Calculated properties

Task: estimate the r²SCAN result for a (100)-oriented surface of Ir₈Rh₈Sc₆Ge₇ (Fm-3m).
Answer: surface energy 1.9 J/m²

Task: estimate the r²SCAN+rVV10 result for a (001)-oriented surface of BiSrTl₃Te₄ (Cm).
Answer: surface energy 0.3 J/m²